DFT results

* gas-phase formation of Ir(HCOO)(CO)3 and CH3CHCH2 from Ir(CH2CHCH2)(CO)3 and HCOOH by protonolysis: transition-state theory with Eckart tunneling on ωB97M-V//ωB97X-D3(BJ) (remark: this method missed its lab check on rates) common logarithm of the limiting high-pressure reaction probability per collision at 100 °C -19.7, common logarithm of the limiting high-pressure reaction probability per collision at 200 °C -16.7, common logarithm of the limiting high-pressure reaction probability per collision at 300 °C -14.7, common logarithm of the limiting high-pressure reaction probability per collision at 400 °C -13.3
* gas-phase ligand exchange Ru(C2H5)Cp(CO)2 + SiH2Cl2 → RuCpCl(CO)2 + SiH2ClCH2CH3: transition-state theory with Eckart tunneling on ωB97M-V//ωB97X-D3(BJ) (remark: not checked against measurements; part of the path wasn't followed, so the barrier may be higher) common logarithm of the limiting high-pressure reaction probability per collision at 100 °C -23.3, common logarithm of the limiting high-pressure reaction probability per collision at 200 °C -19.6, common logarithm of the limiting high-pressure reaction probability per collision at 300 °C -17.2, common logarithm of the limiting high-pressure reaction probability per collision at 400 °C -15.5
* ligand redistribution Pt(CH3)2(CO)2(g) + AlCl3(g) → Pt(CH3)Cl(CO)2(g) + Al(CH3)Cl2(g): transition-state theory with Eckart tunneling on ωB97M-V//ωB97X-D3(BJ) (remark: not checked against measurements; overstated, as the saddle lies below the reactants) common logarithm of the limiting high-pressure reaction probability per collision at 100 °C -6.8, common logarithm of the limiting high-pressure reaction probability per collision at 200 °C -6.7, common logarithm of the limiting high-pressure reaction probability per collision at 300 °C -6.6, common logarithm of the limiting high-pressure reaction probability per collision at 400 °C -6.5
* bare TiN(100), reaction RuO4 → RuO3* + O* at a full inhibitor layer of isopropanol (bound by iPrOH → C3H7O* + ½ H2; 5.0 per nm²), less one molecule per cell,, 1.78 nm² cell, gas at 10 Pa: transition-state theory on rev-vdW-DF2//r2SCAN+rVV10 (remark: not checked against measurements; from a constrained structure, not a true saddle; its electronic state is in doubt; with estimated vibrations) log10 of the reaction probability per surface collision at 250 °C 0.0
* Mo native oxide, modeled as a-MoO3 with 4.1 OH/nm², reaction O-H* + HfCp(OMe)3 → O-Hf(C5H5)(OMe)2* + MeOH (HfCp(OMe)3 = (cyclopentadienyl)trimethoxohafnium), 1.46 nm² cell, gas at 10 Pa: transition-state theory on rev-vdW-DF2//r2SCAN+rVV10 (remark: this method missed its lab check on sticking probabilities; an upper limit; from a constrained structure, not a true saddle; one patch of a glass that a learned potential made; with estimated vibrations) log10 of the reaction probability per surface collision at 250 °C -0.8
* ligand redistribution WOCl4(g) + SiH2I2(g) → WOCl3I(g) + SiH2ClI(g): transition-state theory with Eckart tunneling on ωB97M-V//ωB97X-D3(BJ) (remark: not checked against measurements) common logarithm of the limiting high-pressure reaction probability per collision at 100 °C -16.8, common logarithm of the limiting high-pressure reaction probability per collision at 200 °C -14.5, common logarithm of the limiting high-pressure reaction probability per collision at 300 °C -13.0, common logarithm of the limiting high-pressure reaction probability per collision at 400 °C -11.9
* gas-phase activation of NH3 by Rh(acac) to give the oxidative addition product RhH(acac)(NH2), acac: acetylacetonate: transition-state theory with Eckart tunneling on ωB97M-V//ωB97X-D3(BJ) (remark: this method missed its lab check on rates; a ground state's spin is unsure; needs a change of spin, so may be far slower; may be far slower at low pressure) log10 per-collision reaction probability (singlet PES, HPL, 100 °C) -5.8, log10 per-collision reaction probability (singlet PES, HPL, 200 °C) -5.6, log10 per-collision reaction probability (singlet PES, HPL, 300 °C) -5.5, log10 per-collision reaction probability (singlet PES, HPL, 400 °C) -5.3
* amorphous Al2O3 with 7.2 OH per nm², reaction [C4H9O3P]H* + Mo(NtBu)2(NMe2)2 → [C4H9O3P]Mo(NtBu)2(NMe2)* + HNMe2 (Mo(NtBu)2(NMe2)2 = bis(tert-butylimido)bis(dimethylamido)molybdenum) at a full inhibitor layer of butylphosphonic acid (bound by BuPO3H2 + OH* → PC4H10O3* + H2O; 5.4 per nm²), 1.11 nm² cell, gas at 10 Pa: transition-state theory on HSE06-D3(BJ)//r2SCAN+rVV10 (remark: not checked against measurements; one patch of a glass that a learned potential made; the reference layer relaxed to a lower form; the slab has a lower form; with estimated vibrations) log10 of the reaction probability per surface collision at 250 °C -13.0
* the gas-phase reaction Si(CH3)2(N(CH3)2)2 + cyclo[OSiH2OSiH2OSiH2] → Si(CH3)2(N(CH3)2)(OSiH2OSiH2OSiH2N(CH3)2), second reactant: a molecular model of a siloxane ring of three Si; surface modeled: silica: transition-state theory with Eckart tunneling on ωB97M-V//ωB97X-D3(BJ) (remark: not checked against measurements) common logarithm of the limiting high-pressure reaction probability per collision at 100 °C -16.6, common logarithm of the limiting high-pressure reaction probability per collision at 200 °C -14.8, common logarithm of the limiting high-pressure reaction probability per collision at 300 °C -13.6, common logarithm of the limiting high-pressure reaction probability per collision at 400 °C -12.7
* amorphous Si3N4 surface with 4.3 NH2 nm⁻² and 4.3 NH nm⁻², reaction N-H* + GeCl4 → N-GeCl3* + HCl, 1.16 nm² cell, gas at 10 Pa: transition-state theory on ωB97M-V//r2SCAN+rVV10 (remark: r2SCAN+rVV10 missed its lab check on sticking probabilities; its edge-sharing tetrahedra may be unusually reactive; one patch of a glass that a learned potential made; the slab has a lower form) log10 of the reaction probability per surface collision at 250 °C -3.1
* bare Ru(0001), reaction CoCp(CO)2 → Co(C5H5)(CO)* + CO* (CoCp(CO)2 = dicarbonyl(cyclopentadienyl)cobalt) at a full inhibitor layer of acetylacetone (enol) (bound by Hacac → C5H7O2* + ½ H2; 2.5 per nm²), less one molecule per cell,, 1.57 nm² cell, gas at 10 Pa: transition-state theory on optB88-vdW//r2SCAN+rVV10 (remark: not checked against measurements; from a constrained structure, not a true saddle; with estimated vibrations) log10 of the reaction probability per surface collision at 250 °C 0.0
* gas-phase formation of TiClI3 and HI from TiI4 and HCl by protonolysis: transition-state theory with Eckart tunneling on ωB97M-V//ωB97X-D3(BJ) (remark: this method missed its lab check on rates) common logarithm of the limiting high-pressure reaction probability per collision at 100 °C -11.4, common logarithm of the limiting high-pressure reaction probability per collision at 200 °C -9.5, common logarithm of the limiting high-pressure reaction probability per collision at 300 °C -8.3, common logarithm of the limiting high-pressure reaction probability per collision at 400 °C -7.4
* W(CO)5 + SiH2Cl2 → WH(SiHCl2)(CO)5 (gas phase, oxidative addition): transition-state theory with Eckart tunneling on ωB97M-V//ωB97X-D3(BJ) (remark: this method missed its lab check on rates; overstated, as the saddle lies below the reactants; may be far slower at low pressure) common logarithm of the limiting high-pressure reaction probability per collision at 100 °C -2.0, common logarithm of the limiting high-pressure reaction probability per collision at 200 °C -2.8, common logarithm of the limiting high-pressure reaction probability per collision at 300 °C -3.3, common logarithm of the limiting high-pressure reaction probability per collision at 400 °C -3.6
* gas-phase oxidative addition IrCp(CO) + CH4 → IrH(CH3)Cp(CO): transition-state theory with Eckart tunneling on ωB97M-V//ωB97X-D3(BJ) (remark: this method missed its lab check on rates; needs a change of spin, so may be far slower; may be far slower at low pressure; a path in another spin may be far faster; strong spin-orbit coupling is left out) log10 of the reactive fraction of collisions (spin-triplet route, 100 °C, infinite-pressure limit) -23.1, log10 of the reactive fraction of collisions (spin-triplet route, 200 °C, infinite-pressure limit) -18.9, log10 of the reactive fraction of collisions (spin-triplet route, 300 °C, infinite-pressure limit) -16.0, log10 of the reactive fraction of collisions (spin-triplet route, 400 °C, infinite-pressure limit) -14.0
* the gas-phase ligand exchange Ru(dmpd)2 + Al(CH3)3 → Ru(dmpd)(CH3) + Al(dmpd)(CH3)2, dmpd: 2,4-dimethylpentadienyl: transition-state theory with Eckart tunneling on ωB97M-V//ωB97X-D3(BJ) (remark: not checked against measurements; in ωB97M-V at 300 °C it's limited by the products' separation, so only an upper bound) common logarithm of the limiting high-pressure reaction probability per collision at 100 °C -27.5, common logarithm of the limiting high-pressure reaction probability per collision at 200 °C -21.1, common logarithm of the limiting high-pressure reaction probability per collision at 300 °C -16.9, common logarithm of the limiting high-pressure reaction probability per collision at 400 °C -14.0
* the gas-phase reaction WCl5 + SiF(OH)(OSiH3)2 → W(OSiF(OSiH3)2)Cl4 + HCl, second reactant: a molecular model of a silanol beside a fluoride; surface modeled: silica: transition-state theory with Eckart tunneling on ωB97M-V//ωB97X-D3(BJ) (remark: not checked against measurements; overstated, as the saddle lies below the reactants; strong spin-orbit coupling is left out) common logarithm of the limiting high-pressure reaction probability per collision at 100 °C -6.4, common logarithm of the limiting high-pressure reaction probability per collision at 200 °C -6.6, common logarithm of the limiting high-pressure reaction probability per collision at 300 °C -6.7, common logarithm of the limiting high-pressure reaction probability per collision at 400 °C -6.7
* (2×1)-O/Mo(110) with 1/2 ML of O at 3-fold sites, reaction HfCl4 → HfCl3* + Cl*, 1.12 nm² cell, gas at 10 Pa: transition-state theory on optB88-vdW//r2SCAN+rVV10 (remark: r2SCAN+rVV10 missed its lab check on sticking probabilities; an upper limit; no saddle was found) log10 of the reaction probability per surface collision at 250 °C 0.0
* the gas-phase protolysis MoO2F2 + CH3OH → MoO2(CH3O)F + HF: transition-state theory with Eckart tunneling on ωB97M-V//ωB97X-D3(BJ) (remark: this method missed its lab check on rates) common logarithm of the limiting high-pressure reaction probability per collision at 100 °C -6.5, common logarithm of the limiting high-pressure reaction probability per collision at 200 °C -6.2, common logarithm of the limiting high-pressure reaction probability per collision at 300 °C -6.0, common logarithm of the limiting high-pressure reaction probability per collision at 400 °C -5.9
* the gas-phase ligand exchange Ir(CH2CHCH2)(CO)3 + BH3 → IrH(CO)3 + BH2CH2CHCH2: transition-state theory with Eckart tunneling on ωB97M-V//ωB97X-D3(BJ) (remark: not checked against measurements; a lower saddle may exist) common logarithm of the limiting high-pressure reaction probability per collision at 100 °C -8.6, common logarithm of the limiting high-pressure reaction probability per collision at 200 °C -7.4, common logarithm of the limiting high-pressure reaction probability per collision at 300 °C -6.6, common logarithm of the limiting high-pressure reaction probability per collision at 400 °C -6.0
* a-SiO2 (4.1 OH/nm²), reaction [C5H13O2Si]* + Ru(PhEt)(Et-chd) → [C5H13O2Si]Ru(PhEt)* + Et-chd (Ru(PhEt)(Et-chd) = (1-ethyl-1,4-cyclohexadiene)(ethylbenzene)ruthenium) at a full inhibitor layer of trimethoxy(propyl)silane (bound by Si(nPr)(OMe)3 + H* → SiC5H13O2* + CH4O; 2.8 per nm²), 1.45 nm² cell, gas at 10 Pa: transition-state theory on HSE06-D3(BJ)//r2SCAN+rVV10 (remark: not checked against measurements; from a constrained structure, not a true saddle; one patch of a glass that a learned potential made; the constraint may raise the top; the slab has a lower form; the true top may be higher; with estimated vibrations) log10 of the reaction probability per surface collision at 250 °C -30.5
* gas-phase reaction NH3 + cyclo[NHSiH2NHSiH2] → NH2SiH2NHSiH2NH2, second reactant: a molecular model of a silazane ring of two Si; surface modeled: silicon nitride: transition-state theory with Eckart tunneling on ωB97M-V//ωB97X-D3(BJ) (remark: not checked against measurements; a structure keeps a stray imaginary mode) common logarithm of the limiting high-pressure reaction probability per collision at 100 °C -13.3, common logarithm of the limiting high-pressure reaction probability per collision at 200 °C -11.5, common logarithm of the limiting high-pressure reaction probability per collision at 300 °C -10.2, common logarithm of the limiting high-pressure reaction probability per collision at 400 °C -9.3
* clean C54-TiSi2(001), reaction RuCpEt(CO)2 → C9H9O2Ru* + H* (by C-H scission; RuCpEt(CO)2 = dicarbonyl(cyclopentadienyl)(ethyl)ruthenium), 1.57 nm² cell, gas at 10 Pa: transition-state theory on optB88-vdW//r2SCAN+rVV10 (remark: r2SCAN+rVV10 missed its lab check on sticking probabilities; the slab has a lower form; with estimated vibrations) log10 of the reaction probability per surface collision at 250 °C 0.0
* gas-phase silylation Rh(CH2CHCHCH2)Cp + SiH4 → Rh(CH2CHCHCH2)(SiH3) + CpH: transition-state theory with Eckart tunneling on ωB97M-V//ωB97X-D3(BJ) (remark: not checked against measurements; part of the path wasn't followed, so the barrier may be higher; a far lower saddle may exist; another path may be far faster) common logarithm of the limiting high-pressure reaction probability per collision at 100 °C -23.2, common logarithm of the limiting high-pressure reaction probability per collision at 200 °C -18.5, common logarithm of the limiting high-pressure reaction probability per collision at 300 °C -15.8, common logarithm of the limiting high-pressure reaction probability per collision at 400 °C -13.9
* ligand redistribution MoO2Br2(g) + SiH2Cl2(g) → MoO2BrCl(g) + SiH2BrCl(g): transition-state theory with Eckart tunneling on ωB97M-V//ωB97X-D3(BJ) (remark: not checked against measurements) common logarithm of the limiting high-pressure reaction probability per collision at 100 °C -20.5, common logarithm of the limiting high-pressure reaction probability per collision at 200 °C -17.3, common logarithm of the limiting high-pressure reaction probability per collision at 300 °C -15.3, common logarithm of the limiting high-pressure reaction probability per collision at 400 °C -13.8
* wurtzite CoO(0001) with 5.7 bridging OH per nm² (a model of cobalt's native oxide), reaction O-H* + HfCl4 → O-HfCl3* + HCl, 1.40 nm² cell, gas at 10 Pa: transition-state theory on rev-vdW-DF2//r2SCAN+rVV10 (remark: this method missed its lab check on sticking probabilities; other bonds change too; the products lie above the transition state; the saddle covers only an earlier part of the step; the saddle covers only part of the step; this method nearly closes the oxide's gap; with estimated vibrations) log10 of the reaction probability per surface collision at 250 °C 0.0
* the gas-phase ligand exchange Si(CH3)4 + BH3 → SiH(CH3)3 + BH2CH3: transition-state theory with Eckart tunneling on ωB97M-V//ωB97X-D3(BJ) (remark: not checked against measurements) common logarithm of the limiting high-pressure reaction probability per collision at 100 °C -11.7, common logarithm of the limiting high-pressure reaction probability per collision at 200 °C -10.2, common logarithm of the limiting high-pressure reaction probability per collision at 300 °C -9.2, common logarithm of the limiting high-pressure reaction probability per collision at 400 °C -8.4
* gas-phase protolysis WH2Cp2 + HCOOH → WH(HCOO)Cp2 + H2: transition-state theory with Eckart tunneling on ωB97M-V//ωB97X-D3(BJ) (remark: this method missed its lab check on rates) common logarithm of the limiting high-pressure reaction probability per collision at 100 °C -25.3, common logarithm of the limiting high-pressure reaction probability per collision at 200 °C -21.0, common logarithm of the limiting high-pressure reaction probability per collision at 300 °C -18.1, common logarithm of the limiting high-pressure reaction probability per collision at 400 °C -16.0
* gas-phase reaction HfCp2Cl2 + cyclo[NHSiH2NHSiH2] → Hf(NHSiH2NHSiH2Cl)Cp2Cl, second reactant: a molecular model of a silazane ring of two Si; surface modeled: silicon nitride: transition-state theory with Eckart tunneling on ωB97M-V//ωB97X-D3(BJ) (remark: not checked against measurements; a structure keeps a stray imaginary mode) common logarithm of the limiting high-pressure reaction probability per collision at 100 °C -9.2, common logarithm of the limiting high-pressure reaction probability per collision at 200 °C -8.8, common logarithm of the limiting high-pressure reaction probability per collision at 300 °C -8.5, common logarithm of the limiting high-pressure reaction probability per collision at 400 °C -8.3
* gas-phase formation of SiBr3Cl and HBr from SiBr4 and HCl by protonolysis: transition-state theory with Eckart tunneling on ωB97M-V//ωB97X-D3(BJ) (remark: this method missed its lab check on rates) common logarithm of the limiting high-pressure reaction probability per collision at 100 °C -26.8, common logarithm of the limiting high-pressure reaction probability per collision at 200 °C -21.9, common logarithm of the limiting high-pressure reaction probability per collision at 300 °C -18.6, common logarithm of the limiting high-pressure reaction probability per collision at 400 °C -16.3
* the gas-phase abstraction MoBr4 + CH3 → MoBr3 + CH3Br: transition-state theory with Eckart tunneling on ωB97M-V//ωB97X-D3(BJ) (remark: not checked against measurements) common logarithm of the limiting high-pressure reaction probability per collision at 100 °C -6.4, common logarithm of the limiting high-pressure reaction probability per collision at 200 °C -5.7, common logarithm of the limiting high-pressure reaction probability per collision at 300 °C -5.2, common logarithm of the limiting high-pressure reaction probability per collision at 400 °C -4.8
* gas-phase oxidative addition RhCp(CO) + CH3OH → RhH(CH3O)Cp(CO): transition-state theory with Eckart tunneling on ωB97M-V//ωB97X-D3(BJ) (remark: this method missed its lab check on rates; may be far slower at low pressure) common logarithm of the limiting high-pressure reaction probability per collision at 100 °C -7.5, common logarithm of the limiting high-pressure reaction probability per collision at 200 °C -7.1, common logarithm of the limiting high-pressure reaction probability per collision at 300 °C -6.9, common logarithm of the limiting high-pressure reaction probability per collision at 400 °C -6.7
* gas-phase addition MoO2(acac)2 + NH3 → MoO(acac)2(NH2)(OH), acac: acetylacetonate: transition-state theory with Eckart tunneling on ωB97M-V//ωB97X-D3(BJ) (remark: not checked against measurements; may be far slower at low pressure) common logarithm of the limiting high-pressure reaction probability per collision at 100 °C -23.7, common logarithm of the limiting high-pressure reaction probability per collision at 200 °C -19.9, common logarithm of the limiting high-pressure reaction probability per collision at 300 °C -17.3, common logarithm of the limiting high-pressure reaction probability per collision at 400 °C -15.4